{"compound": "Si", "system": "As-Zn pair (AsSi–ZnSi), charge 0, spin 1/2, about Cs symmetry, nucleus: Si with 4 Si at 2.35 to 2.36 Å, 3.81 Å from the atom with the most spin, mean of 2 alike, the lower in isotropic coupling's size of 2 such", "method": "DFT-HSE06", "remark": "the isotropic part lacks core polarization", "isotropic hyperfine constant a(²⁹Si) [MHz]": -5.37, "anisotropic part b of the silicon-29 hyperfine interaction (where A∥ = a + 2b) [MHz]": -2.54}